formula & case & functional & remark & result \\
\hline
formation of CH$_3$COOH and SiF$_3$(OH) from CH$_3$C(O)OOH and SiHF$_3$ in aqueous solution & pure water as a continuum only, non-dissociated solutes at 1 mol/L & PBE0-D3(BJ)/SMD//B3LYP-D4 & checked against only a few measurements & Gibbs energy of reaction at 25 °C -438.4 kJ/mol \\
solution reaction NH$_2$OH + W(O)$_2$(OH)(OW(O)$_2$(OH)) → W(O)$_2$(OH)(ONH$_2$) + W(O)$_2$(OH)$_2$ (solvent: water) & pure water as a continuum only, non-dissociated solutes at 1 mol/L & ωB97M-V/C-PCM//B3LYP-D4 & checked against only a few measurements & Gibbs energy of reaction at 25 °C -31.9 kJ/mol \\
formation of Si(OH)(CH$_3$)$_3$ and SiH$_3$(OH) from Si(CH$_3$)$_3$(OSiH$_3$) and H$_2$O in aqueous solution & pure water as a continuum only, non-dissociated solutes at 1 mol/L & PBE0-D3(BJ)/SMD//B3LYP-D4 & checked against only a few measurements & Gibbs energy of reaction at 25 °C 8.8 kJ/mol \\
aqueous reaction H3PO4 + Al(OH)2(OAlF(OH)(H2O))(H2O) → P(O)(OH)2(OAlF(OH)(H2O)) + Al(OH)3(H2O) & pure water as a continuum only, non-dissociated solutes at 1 mol/L & LC-ωPBE-D3(BJ)/SMD//B3LYP-D4 & checked against only a few measurements & Gibbs energy of reaction at 25 °C 1.7 kJ/mol \\
solution-phase reaction H$_3$PO$_4$ + Si(OSiH$_3$)$_3$(NHSiH$_3$) → SiH$_3$(NH$_2$) + Si(OSiH$_3$)$_3$(OP(O)(OH)$_2$) with water as the solvent & pure water as a continuum only, non-dissociated solutes at 1 mol/L & LC-ωPBE-D3(BJ)/SMD//B3LYP-D4 & checked against only a few measurements & Gibbs energy of reaction at 25 °C -26.3 kJ/mol \\
formation of SiF(OH)(NH$_2$)(SiH$_3$) and H$_2$ from HF and SiH(OH)(NH$_2$)(SiH$_3$) in aqueous solution & pure water as a continuum only, non-dissociated solutes at 1 mol/L & DLPNO-CCSD(T)/CBS//B3LYP-D4 plus ωB97M-V/SMD solvation & checked against only a few measurements; the continuum hydrates HF too weakly & Gibbs energy of reaction at 25 °C -123.8 kJ/mol \\
the aqueous reaction H2O + Zr(OH)3(NHZr(OH)3) → Zr(OH)3(NH2) + Zr(OH)4 & undissociated molecules at 1 mol/L in pure water, no explicit solvent & ωB97M-V/C-PCM//B3LYP-D4 & checked against only a few measurements & Gibbs energy of reaction at 25 °C -82.9 kJ/mol \\
formation of SiH$_3$(OH) and GeF(OH)$_3$ from H$_2$O and GeF(OH)$_2$(OSiH$_3$) in aqueous solution & pure water as a continuum only, non-dissociated solutes at 1 mol/L & ωB97M-V/C-PCM//B3LYP-D4 & checked against only a few measurements & Gibbs energy of reaction at 25 °C -1.2 kJ/mol \\
the aqueous reaction H2O + GeH(OH)2(GeH3) → GeH4 + GeH(OH)3 & undissociated molecules at 1 mol/L in pure water, no explicit solvent & ωB97M-V/C-PCM//B3LYP-D4 & checked against only a few measurements & Gibbs energy of reaction at 25 °C -26.0 kJ/mol \\
formation of CH$_3$COOH and GeH$_2$F(OGeH$_3$) from CH$_3$C(O)OOH and GeH$_2$F(GeH$_3$) in aqueous solution & pure water as a continuum only, non-dissociated solutes at 1 mol/L & DLPNO-CCSD(T)/CBS//B3LYP-D4 plus ωB97M-V/SMD solvation & checked against only a few measurements & Gibbs energy of reaction at 25 °C -375.4 kJ/mol \\
Si(CH$_3$)$_2$(OSiH$_3$)$_2$(aq) + H$_3$PO$_4$(aq) → Si(CH$_3$)$_2$(OSiH$_3$)(OP(O)(OH)$_2$)(aq) + SiH$_3$(OH)(aq) & pure water as a continuum only, non-dissociated solutes at 1 mol/L & DLPNO-CCSD(T)/CBS//B3LYP-D4 plus ωB97M-V/SMD solvation & checked against only a few measurements & Gibbs energy of reaction at 25 °C 6.4 kJ/mol \\
formation of GeF$_2$(GeH$_3$)$_2$ and GeH$_4$ from HF and GeF(GeH$_3$)$_3$ in aqueous solution & pure water as a continuum only, non-dissociated solutes at 1 mol/L & LC-ωPBE-D3(BJ)/SMD//B3LYP-D4 & checked against only a few measurements; the continuum hydrates HF too weakly & Gibbs energy of reaction at 25 °C -34.6 kJ/mol \\
H$_2$SO$_4$(aq) + Ga(OH)$_2$(AsH$_2$)(H$_2$O)(aq) → S(O)$_2$(OH)(OGa(OH)$_2$(H$_2$O))(aq) + AsH$_3$(aq) & pure water as a continuum only, non-dissociated solutes at 1 mol/L & LC-ωPBE-D3(BJ)/SMD//B3LYP-D4 & checked against only a few measurements & Gibbs energy of reaction at 25 °C -60.8 kJ/mol \\
aqueous reaction H2SO4 + Ga(OH)2(OGa(OH)2(H2O))(H2O) → S(O)2(OH)(OGa(OH)2(H2O)) + Ga(OH)3(H2O) & pure water as a continuum only, non-dissociated solutes at 1 mol/L & DLPNO-CCSD(T)/CBS//B3LYP-D4 plus ωB97M-V/SMD solvation & checked against only a few measurements & Gibbs energy of reaction at 25 °C -17.2 kJ/mol \\
aqueous reaction H3PO4 + In(OH)2(NHIn(OH)2(H2O))(H2O) → P(O)(OH)2(OIn(OH)2(H2O)) + In(OH)2(NH2)(H2O) & pure water as a continuum only, non-dissociated solutes at 1 mol/L & DLPNO-CCSD(T)/CBS//B3LYP-D4 plus ωB97M-V/SMD solvation & checked against only a few measurements & Gibbs energy of reaction at 25 °C -50.4 kJ/mol \\
formation of [In(OH)$_4$]⁻ and NH$_3$ from [In(OH)$_3$(NH$_2$)]⁻ and H$_2$O in aqueous solution & pure water as a continuum only, non-dissociated solutes at 1 mol/L & PBE0-D3(BJ)/SMD//B3LYP-D4 & checked against only a few measurements & Gibbs energy of reaction at 25 °C -44.9 kJ/mol \\
H$_2$SO$_4$(aq) + SiF(OH)$_2$(OSiH$_3$)(aq) → SiF(OH)$_2$(OS(O)$_2$(OH))(aq) + SiH$_3$(OH)(aq) & pure water as a continuum only, non-dissociated solutes at 1 mol/L & PBE0-D3(BJ)/SMD//B3LYP-D4 & checked against only a few measurements & Gibbs energy of reaction at 25 °C 29.4 kJ/mol \\
the aqueous reaction H2O2 + SiH(OH)(AsH2)(SiH3) → H2O + Si(OH)2(AsH2)(SiH3) & undissociated molecules at 1 mol/L in pure water, no explicit solvent & PBE0-D3(BJ)/SMD//B3LYP-D4 & checked against only a few measurements & Gibbs energy of reaction at 25 °C -428.6 kJ/mol \\
the aqueous reaction HCl + SiF(NH2)2(NHSiH3) → SiH3(NH2) + SiFCl(NH2)2 & undissociated molecules at 1 mol/L in pure water, no explicit solvent & ωB97M-V/SMD//B3LYP-D4 & checked against only a few measurements & Gibbs energy of reaction at 25 °C -33.0 kJ/mol; electronic energy of reaction -31.4 kJ/mol \\
aqueous reaction HF + H8O6Si4 (SMILES O[Si]1(O)O[SiH2]O[SiH2]O[SiH2]O1) → SiF(OH)2(OSiH2OSiH2OSiH2OH) & pure water as a continuum only, non-dissociated solutes at 1 mol/L & LC-ωPBE-D3(BJ)/SMD//B3LYP-D4 & checked against only a few measurements; the continuum hydrates HF too weakly & Gibbs energy of reaction at 25 °C -3.1 kJ/mol \\
reaction H$_2$O$_2$ + In(OH)$_2$(NHIn(OH)$_2$(H$_2$O))(H$_2$O) → In(OH)$_2$(OOH)(H$_2$O) + In(OH)$_2$(NH$_2$)(H$_2$O) in water & pure water as a continuum only, non-dissociated solutes at 1 mol/L & ωB97M-V/SMD//B3LYP-D4 & checked against only a few measurements & Gibbs energy of reaction at 25 °C 7.1 kJ/mol; electronic energy of reaction 25.8 kJ/mol \\
the aqueous reaction H3PO4 + H6O10Si6 (SMILES O[Si]12O[SiH]3O[SiH]4O[SiH](O3)O[SiH](O[SiH](O4)O1)O2) → H9O14PSi6 (SMILES O=P(O)(O)O[Si]1(O)O[SiH]2O[SiH]3O[SiH](O)O[SiH](O3)O[SiH](O2)O1) & undissociated molecules at 1 mol/L in pure water, no explicit solvent & PBE0-D3(BJ)/SMD//B3LYP-D4 & checked against only a few measurements & Gibbs energy of reaction at 25 °C 17.5 kJ/mol \\
aqueous reaction H14F2Si10 (SMILES F[Si]1(F)[SiH]2[SiH2][SiH]3[SiH2][SiH]([SiH2]2)[SiH2][SiH]1[SiH2]3) + H2O → H16F2OSi10 (SMILES O[Si](F)(F)[SiH]1[SiH2][SiH]2[SiH2][SiH2][SiH2][SiH]([SiH2]2)[SiH2]1) & pure water as a continuum only, non-dissociated solutes at 1 mol/L & PBE0-D3(BJ)/SMD//B3LYP-D4 & checked against only a few measurements & Gibbs energy of reaction at 25 °C -61.2 kJ/mol \\
formation of GeF(OH)$_3$ and SnH$_4$ from HF and Ge(OH)$_3$(SnH$_3$) in aqueous solution & pure water as a continuum only, non-dissociated solutes at 1 mol/L & PBE0-D3(BJ)/SMD//B3LYP-D4 & checked against only a few measurements; the continuum hydrates HF too weakly & Gibbs energy of reaction at 25 °C -7.8 kJ/mol \\
the aqueous reaction CH3C(O)OOH + GeH2(OH)(SiH3) → CH3COOH + GeH(OH)2(SiH3) & undissociated molecules at 1 mol/L in pure water, no explicit solvent & r²SCAN-D4/SMD//B3LYP-D4 & checked against only a few measurements & Gibbs energy of reaction at 25 °C -366.0 kJ/mol \\
formation of CH$_3$COOH and Si(OH)$_2$(SiH$_3$)(SnH$_3$) from CH$_3$C(O)OOH and SiH(OH)(SiH$_3$)(SnH$_3$) in aqueous solution & pure water as a continuum only, non-dissociated solutes at 1 mol/L & ωB97M-V/SMD//B3LYP-D4 & checked against only a few measurements & Gibbs energy of reaction at 25 °C -435.0 kJ/mol; electronic energy of reaction -442.9 kJ/mol \\
H$_3$PO$_4$(aq) + Ga(OH)$_2$(SbH$_2$)(H$_2$O)(aq) → P(O)(OH)$_2$(OGa(OH)$_2$(H$_2$O))(aq) + SbH$_3$(aq) & pure water as a continuum only, non-dissociated solutes at 1 mol/L & LC-ωPBE-D3(BJ)/SMD//B3LYP-D4 & checked against only a few measurements & Gibbs energy of reaction at 25 °C -38.8 kJ/mol \\
formation of SiHF(SiH$_3$)(OSiH$_3$) and SiH$_4$ from HF and SiH(SiH$_3$)$_2$(OSiH$_3$) in aqueous solution & pure water as a continuum only, non-dissociated solutes at 1 mol/L & r²SCAN-D4/SMD//B3LYP-D4 & checked against only a few measurements; the continuum hydrates HF too weakly & Gibbs energy of reaction at 25 °C -135.6 kJ/mol \\
formation of GeF(OH)(GeH$_3$)(SiH$_3$) and SiH$_4$ from HF and Ge(OH)(GeH$_3$)(SiH$_3$)$_2$ in aqueous solution & pure water as a continuum only, non-dissociated solutes at 1 mol/L & r²SCAN-D4/SMD//B3LYP-D4 & checked against only a few measurements; the continuum hydrates HF too weakly & Gibbs energy of reaction at 25 °C -57.2 kJ/mol \\
the aqueous reaction H2O + InCl2(PH2)(H2O) → PH3 + InCl2(OH)(H2O) & undissociated molecules at 1 mol/L in pure water, no explicit solvent & DLPNO-CCSD(T)/CBS//B3LYP-D4 plus ωB97M-V/SMD solvation & checked against only a few measurements & Gibbs energy of reaction at 25 °C 29.8 kJ/mol \\
formation of SiH$_3$(CH$_2$CH$_3$) and SiF(OH)$_3$ from HF and Si(OH)$_3$(CH$_2$CH$_2$SiH$_3$) in aqueous solution & pure water as a continuum only, non-dissociated solutes at 1 mol/L & PBE0-D3(BJ)/SMD//B3LYP-D4 & checked against only a few measurements; the continuum hydrates HF too weakly & Gibbs energy of reaction at 25 °C -135.5 kJ/mol \\
formation of TiF$_3$Cl and Ti(OH)$_4$ from HCl and Ti(OH)$_3$(OTiF$_3$) in aqueous solution & pure water as a continuum only, non-dissociated solutes at 1 mol/L & PBE0-D3(BJ)/SMD//B3LYP-D4 & checked against only a few measurements & Gibbs energy of reaction at 25 °C 12.9 kJ/mol \\